gas-phase dissociative ionization e⁻ + TaCl3(OMe) → TaCl3⁺ + OCH3 + 2 e⁻ by ωB97M-V//ωB97X-D3(BJ) (remark: not checked against measurements) => minimum energy thermochemically required for the reaction at 0 K 12.08 eV
gas-phase dissociative ionization e⁻ + GaH(OEt) → Ga(OEt)⁺ + H + 2 e⁻ by CCSD(T)//ωB97X-D3(BJ) (remark: not checked against measurements) => minimum energy thermochemically required for the reaction at 0 K 10.06 eV